an isolated pair of neutral Bi atoms, lowest electronic state found, head-on collision, by centre-of-mass energy
functional: scalar-relativistic Hartree-Fock
remark: not checked against measurements; lacks spin-orbit coupling, which matters here
minimum interatomic separation R_min in a collision at 1 eV: 2.398 Å
minimum interatomic separation R_min in a collision at 3 eV: 2.208 Å
minimum interatomic separation R_min in a collision at 10 eV: 1.944 Å
minimum interatomic separation R_min in a collision at 30 eV: 1.673 Å
minimum interatomic separation R_min in a collision at 100 eV: 1.368 Å
minimum interatomic separation R_min in a collision at 300 eV: 1.106 Å

isolated neutral Ge–Nb atom pair, lowest electronic state found, head-on collision, by centre-of-mass energy
functional: scalar-relativistic PBE0
remark: not checked against measurements
minimum interatomic separation R_min in a collision at 1 eV: 1.844 Å
minimum interatomic separation R_min in a collision at 3 eV: 1.758 Å
minimum interatomic separation R_min in a collision at 10 eV: 1.589 Å
minimum interatomic separation R_min in a collision at 30 eV: 1.365 Å
minimum interatomic separation R_min in a collision at 100 eV: 1.094 Å
minimum interatomic separation R_min in a collision at 300 eV: 0.844 Å

isolated neutral Ni–Pt atom pair, lowest electronic state found, head-on collision, by centre-of-mass energy
functional: scalar-relativistic LDA
remark: not checked against measurements; lacks spin-orbit coupling, which matters here
minimum interatomic separation R_min in a collision at 1 eV: 1.657 Å
minimum interatomic separation R_min in a collision at 3 eV: 1.606 Å
minimum interatomic separation R_min in a collision at 10 eV: 1.485 Å
minimum interatomic separation R_min in a collision at 30 eV: 1.312 Å
minimum interatomic separation R_min in a collision at 100 eV: 1.081 Å

isolated neutral Ar–I atom pair, lowest electronic state found, head-on collision, by centre-of-mass energy
functional: scalar-relativistic ωB97M-V
remark: not checked against measurements
minimum interatomic separation R_min in a collision at 1000 eV: 0.600 Å
minimum interatomic separation R_min in a collision at 3000 eV: 0.4049 Å

isolated neutral Be–S atom pair, lowest electronic state found, head-on collision, by centre-of-mass energy
functional: scalar-relativistic PBE0
remark: not checked against measurements
minimum interatomic separation R_min in a collision at 1000 eV: 0.2571 Å
minimum interatomic separation R_min in a collision at 3000 eV: 0.1374 Å

an isolated pair of neutral Si and Se atoms, lowest electronic state found, head-on collision, by centre-of-mass energy
functional: scalar-relativistic PBE0
remark: not checked against measurements
minimum interatomic separation R_min in a collision at 1000 eV: 0.4941 Å
minimum interatomic separation R_min in a collision at 3000 eV: 0.3248 Å

isolated neutral Zn–As atom pair, lowest electronic state found, head-on collision, by centre-of-mass energy
functional: scalar-relativistic CCSD(T)
remark: not checked against measurements
minimum interatomic separation R_min in a collision at 1 eV: 1.967 Å
minimum interatomic separation R_min in a collision at 3 eV: 1.763 Å
minimum interatomic separation R_min in a collision at 10 eV: 1.513 Å
minimum interatomic separation R_min in a collision at 30 eV: 1.266 Å
minimum interatomic separation R_min in a collision at 100 eV: 1.004 Å
minimum interatomic separation R_min in a collision at 300 eV: 0.798 Å

isolated neutral As–Mo atom pair, lowest electronic state found, head-on collision, by centre-of-mass energy
functional: scalar-relativistic PBE0
remark: not checked against measurements
minimum interatomic separation R_min in a collision at 1000 eV: 0.621 Å
minimum interatomic separation R_min in a collision at 3000 eV: 0.4465 Å